Simulation summary

Calculations on dehydrated K-natrolite (K2Al2Si3O10) with r²SCAN yield an rms displacement of K along the a axis at 298 K of 0.240 Å, an rms displacement of K along the b axis at 298 K of 0.176 Å, an rms displacement of K along c at 298 K of 0.186 Å, an rms displacement of Al along the a axis at 298 K of 0.100 Å, an rms displacement of Al along the b axis at 298 K of 0.090 Å and an rms displacement of Al along c at 298 K of 0.087 Å.

Calculations on Ba3HfF10 [Cmcm] with r²SCAN yield an rms displacement of Ba along the a axis at 298 K of 0.094 Å, an rms displacement of Ba along the b axis at 298 K of 0.095 Å, an rms displacement of Ba along c at 298 K of 0.108 Å, an rms displacement of Hf along the a axis at 298 K of 0.077 Å, an rms displacement of Hf along the b axis at 298 K of 0.082 Å and an rms displacement of Hf along c at 298 K of 0.076 Å.

Calculations on Sr2NCl [R-3m] with r²SCAN yield a lattice vibrational free energy at 50 K of 33 meV/atom, a lattice vibrational free energy at 100 K of 30 meV/atom, a lattice vibrational free energy at 200 K of 12 meV/atom, a lattice vibrational free energy at 298 K of -17 meV/atom, a lattice vibrational free energy at 600 K of -147 meV/atom and a lattice vibrational free energy at 1000 K of -379 meV/atom.

Calculations on BaV3O8 [P-1] with r2SCAN+U yield an rms displacement of O along the a axis at 298 K of 0.101 Å, an rms displacement of O along the b axis at 298 K of 0.101 Å and an rms displacement of O along c at 298 K of 0.117 Å.

With r2SCAN+U+rVV10, we obtain for VOCl [Pmmn] (at 300 K) a median heat-carrier speed in the most thermally conductive direction of 3.0 km s⁻¹ and a median relaxation time of heat-carrying phonons along the highest-κ direction of 9.1 ps.

With r2SCAN+rVV10, we obtain for Ba3AlSb3 [Cmce] a Ba-projected ⟨ω_ph⟩ of 76 cm-1, an Al-projected ⟨ω_ph⟩ of 256 cm-1 and a Sb-projected ⟨ω_ph⟩ of 94 cm-1.

With r²SCAN, we obtain for orthorhombic Tb2TiO5 a max. phonon frequency of 883 cm-1, a highest Γ-point LO phonon wavenumber of 883 cm-1, an average phonon frequency of 349 cm-1, a Debye temp. (from avg. phonon frequency) of 669 K, a largest gap in the vibrational density of states (VDOS) of 55 cm-1 and a zero-point energy (ZPE) of 64.9 meV/atom.

Calculations on K7Ta(SO4)6 [R-3] with r²SCAN yield a total (electronic + ionic) dielectric constant of 7.0.

Calculations on Mn2CrTaO6 [R3] with r2SCAN+U and HSE06 yield a ν of the strongest IR band of 393 cm-1, a highest infrared intensity among the vibrational modes of 3911 km/mol, a total intensity of the IR-active modes of 11433 km/mol and a maximum polar LO phonon wavenumber of 800 cm-1.

With r2SCAN + spin-orbit coupling, we obtain for electrons in the conduction band of BaZnAs2O7 [P2_1/c] a Seebeck coefficient (1e+18 cm⁻³ doping, 900 K) of -535 μV K⁻¹, a Seebeck coefficient (1e+19 cm⁻³ doping, 900 K) of -338 μV K⁻¹ and a Seebeck coefficient (1e+20 cm⁻³ doping, 900 K) of -156 μV K⁻¹.

Calculations on ReO2 [Pbcn] with r²SCAN yield a mean on-site interatomic force constant (IFC) for Re of 620 N/m and a mean on-site interatomic force constant (IFC) for O of 294 N/m.

With r2SCAN+U and HSE06, we obtain for Sr6Mn5O15 [R32] (remark: signs depend on the cell's orientation) a piezoelectric stress coefficient e11 of -0.18 C/m2 and a piezoelectric stress coefficient e14 of -0.06 C/m2.

With r2SCAN and r2SCAN+rVV10, we obtain for Rb2WSe4 [Pnma] a clamped-ion dielectric permittivity ε(∞) of 4.67, an ionic contribution to the dielectric constant of 2.76, a refractive index of 2.16, a n_max − n_min of 0.103, an optical reflectivity at photon energies below E_g of 0.135 and an α_e of 30.3 Å³ per formula unit.

With r²SCAN, we obtain for Bi2MgSnO6 [R3] a highest electromechanical coupling k² in the thickness-shear mode of 49.3 %, a largest effective transverse piezoelectric coefficient of a clamped film of 4.88 C/m2 and a largest piezoelectric energy harvesting (PEH) figure of merit of 42.2 GPa.

With HSE06 + spin-orbit coupling, we obtain for electrons in BaSn3O4 [P-62c] a Seebeck coefficient (1e+18 cm⁻³ doping, 600 K) of -583 μV K⁻¹, a Seebeck coefficient (1e+19 cm⁻³ doping, 600 K) of -389 μV K⁻¹, a Seebeck coefficient (1e+20 cm⁻³ doping, 600 K) of -225 μV K⁻¹ and a Seebeck coefficient (1e+21 cm⁻³ doping, 600 K) of -105 μV K⁻¹.

With r²SCAN, we obtain for KNiIO6 [P312] (at 600 K) a lattice thermal conductivity along the a axis within a single 100 nm grain of 5.0 W/m·K, a lattice thermal conductivity κ_L of an individual 100 nm crystallite along the b axis of 5.0 W/m·K and an intragranular κ_lat along the c axis (grain size 100 nm) of 0.67 W/m·K.